orthorhombic AgNiSnS4 (silver nickel tin sulfide) (Imma) by r2SCAN + SOC => MCA constant 0.043 MJ/m³, E_MAE 0.037 meV per magnetic atom
Sc4ZrCo5 (P4/mmm) by r2SCAN + SOC => MCA constant 0.033 MJ/m³, E_MAE 0.0064 meV per magnetic atom
trigonal LaCrPoO6 (P-31c) by r2SCAN + SOC => MCA constant 0.16 MJ/m³, E_MAE 0.13 meV per magnetic atom
Al0.75Ga0.25N/In0.25Al0.75N, (0001) orientation, at the in-plane lattice constant of GaN by HSE06 + SOC (remark: this method failed a lab check: barrier for holes) => barrier height for holes going from Al0.75Ga0.25N to In0.25Al0.75N -0.101 eV
TaN(10-10) (P-62m)/SnSe2(0001) by r2SCAN+rVV10 with HSE06 band edges (remark: this method failed a lab check: a barrier's change between two metals on one substrate) => electron Schottky barrier 0.20 eV, hole Schottky barrier 1.06 eV
tetragonal BaZrN2 (barium zirconium nitride) (P4/nmm) by HSE06 + SOC => Seebeck coefficient S (undoped, DOS scattering, 900 K) -1004 uV/K
La2PdCu4Ga3 (P-4m2) by r²SCAN => A_U 0.89
tetragonal Li4NbO4 (lithium niobium oxide) (I4/m) by r²SCAN => light transmittance τ_v of a 10 nm layer 84 %
Mn2RhSi (I-4m2) by r2SCAN + SOC => orbital moment per Rh atom for M ∥ [1 0 0.39] 0.006 μB
monoclinic La6AuS5 (lanthanum gold sulfide) (C2/m), 197Au Mössbauer spectrum by r2SCAN+rVV10 => quadrupole splitting ΔE_Q of Au -0.23 mm/s
monoclinic AgHgSe (silver mercury selenide) (C2/m) by r2SCAN+rVV10 => principal component of the electric field gradient at the mercury site -61.5 ×10²¹ V/m², η_Q(Hg) 0.04, magnitude of C_Q(Hg) 576 MHz, max. NQR freq. (Hg) 288 MHz
rhombohedral Ca-Ir-Zn compound Ca2IrZn3 (R-3m), 193Ir Mössbauer spectrum by r²SCAN => quadrupole splitting ΔE_Q of Ir -0.37 mm/s, principal component of the electric field gradient at the iridium site -2.41 ×10²¹ V/m², η_Q(Ir) 0.00
orthorhombic Tb-Pt-Sn compound TbPtSn (Pnma) by r²SCAN => principal component of the electric field gradient at the platinum site 10.1 ×10²¹ V/m², η_Q(Pt) 0.49
tetragonal LaCeCu2O2S2 (P4mm) by r²SCAN => Ce atomic magnetic moment μ(Ce) 0.91 μB
tetragonal LaPt3Ge (lanthanum platinum germanide) (P4mm) by r²SCAN => principal component of the electric field gradient at the lanthanum site 2.50 ×10²¹ V/m², magnitude of C_Q(La) 12.5 MHz, max. NQR freq. (La) 2.67 MHz
BiU2O2 (I4/mmm) by r²SCAN => magnetic moment per atom 1.00 μ_B/atom
monoclinic Rb2Hg3UBr6 (rubidium mercury uranium bromide) (C2/m) by r2SCAN+rVV10 => m_e* 22.00 m₀
orthorhombic Mn-Co-Ir compound Mn6Co5Ir (Immm), 193Ir Mössbauer spectrum by r²SCAN => quadrupole splitting ΔE_Q of Ir 0.32 mm/s, principal component of the electric field gradient at the iridium site 2.01 ×10²¹ V/m², η_Q(Ir) 0.49
monolayer PbI2/Sb(0001) interface by r2SCAN+rVV10 with HSE06 band edges (remark: this method failed a lab check: a barrier's change between two contacts, against spectra) => electron Schottky barrier -0.039 eV
monoclinic Sr2CoTaO6 (strontium cobalt tantalum oxide) (C2/m) by r2SCAN+U => principal component of the electric field gradient at the tantalum site 0.015 ×10²¹ V/m²
tetragonal Ba5Bi2OTe (P4/mmm), electrons by r2SCAN + SOC (remark: The undoped crystal's own electrons and holes change the coefficient by 10 μV/K or more up to 10¹⁹ per cm³ at 600 K and up to 10¹⁹ at 900 K, and the second set's often at heavier doping and lower temperature too. Those values, of which some even have their sign reversed, hang on the gap, and on giving electrons and holes the same relaxation time. r2SCAN usually makes a gap too narrow. HSE06 gives these bands a gap of 0.39 eV) => 900 K Seebeck coefficient when doped to 1e+18 carriers per cubic centimeter 22 uV/K
tetragonal Ba2TiO3F (P4/nmm) by r2SCAN+U shifted to the HSE06 gap => long-wavelength limit of the optical refractive index n_∞ 1.98, ε_∞ 3.93, refractive index at a wavelength of 589 nm 2.13, long-wavelength Δn 0.010, birefringence at 589 nm 0.101, direct optical absorption onset E_onset at 1 μm⁻¹ 2.16 eV
Ta2MoIr (P4/mmm) by r²SCAN => principal component of the electric field gradient at the iridium site 18.4 ×10²¹ V/m², η_Q(Ir) 0.00, magnitude of C_Q(Ir) 363 MHz, max. NQR freq. (Ir) 182 MHz
orthorhombic BaNb2O6 (barium metaniobate) (Pbam), Co incorporated on the Nb sublattice (CoNb), at the chemical potential limit most favorable to the defect by r2SCAN with HSE06 band edges => defect formation energy at the valence band maximum (q = +2) 1.18 eV, defect formation energy at the valence band maximum (q = +1) 1.78 eV, defect formation energy at the valence band maximum (q = 0) 2.94 eV, defect formation energy at the valence band maximum (q = -1) 4.31 eV, defect formation energy at the valence band maximum (q = -2) 6.04 eV, defect formation energy at the valence band maximum (q = -3) 8.67 eV